## AlVO₄ (I4̄m2)
PBEsol+U results
computed direct band gap: 0.968 eV